Calculated properties

- graphite monofluoride (CF): r2SCAN+rVV10 enthalpy of formation -0.96 eV/atom
- Al2OTe2 [P-3m1, no. 164]: r2SCAN+rVV10 enthalpy of formation -1.33 eV/atom
- GeAs [R3m, no. 160]: rev-vdW-DF2 enthalpy of formation -0.01 eV/atom
- Ca2Al6O11 (calcium aluminum oxide) [C2/m, no. 12]: r2SCAN meta-GGA enthalpy of formation -3.30 eV/atom
- LuNaP2S6 [C2, no. 5]: r2SCAN+rVV10 enthalpy of formation -1.03 eV/atom
- Sr3BO3As [P6_3/mmc, no. 194]: r2SCAN meta-GGA enthalpy of formation -2.60 eV/atom
- alpha-V2O5 [Pmmn]: r2SCAN+rVV10 enthalpy of formation -2.49 eV/atom [expt.: formation enthalpy -1550.2 kJ/mol (298 K)]
- Rh2PtGe3 (rhodium platinum germanide) [Pnma, no. 62]: r2SCAN meta-GGA enthalpy of formation -0.57 eV/atom
- 1T-NbTe2 [P-3m1, no. 164]: optB86b-vdW enthalpy of formation -0.42 eV/atom
- Al2VO5 [Cmcm]: HSE06 hybrid DFT enthalpy of formation -2.92 eV/atom
- Ti2CBi [Pmmn, no. 59], spin polarisation off: r2SCAN+rVV10 enthalpy of formation -0.69 eV/atom
- FeNi6Si (iron nickel silicide) [P4/mmm, no. 123]: r2SCAN meta-GGA enthalpy of formation -0.26 eV/atom
- Zr3Ta6C8 (zirconium tantalum carbide) [P-31m, no. 162]: r2SCAN meta-GGA enthalpy of formation -0.86 eV/atom
- Cu2HgSnTe4 (copper mercury tin telluride) [Pmn2_1, no. 31]: r2SCAN+rVV10 enthalpy of formation -0.16 eV/atom
- intermetallic Y2Fe9Al8 [R-3m, no. 166]: r2SCAN meta-GGA enthalpy of formation -0.32 eV/atom
- Na2W4O13 (sodium tungsten oxide) [P-1, no. 2]: r2SCAN meta-GGA enthalpy of formation -2.33 eV/atom [expt.: formation enthalpy -4157.6 kJ/mol (298 K)]
- Na2TaNbTe4 (sodium tantalum niobium telluride) [Pmmn, no. 59]: r2SCAN+rVV10 enthalpy of formation -0.70 eV/atom
- Ni8CrGe7Te8O48 [P1]: r2SCAN+U enthalpy of formation -1.43 eV/atom
- RuIr2Ge7 (ruthenium iridium germanide) [I4/mmm, no. 139]: r2SCAN meta-GGA enthalpy of formation -0.23 eV/atom
- GaMg8Ag15Si8Se32 [P-4, no. 81]: HSEsol enthalpy of formation -0.60 eV/atom
- Ga3Cu3Si5P8S4 [I-4, no. 82]: HSE06 hybrid DFT enthalpy of formation -0.44 eV/atom
- intermetallic Hf3NiPt2 [C2/c, no. 15]: r2SCAN meta-GGA enthalpy of formation -0.97 eV/atom
- ReW2Ba2CsO12 [C2/c, no. 15]: r2SCAN meta-GGA enthalpy of formation -2.59 eV/atom
- Ta2MgSrBa2O9 [P3m1, no. 156]: r2SCAN meta-GGA enthalpy of formation -3.31 eV/atom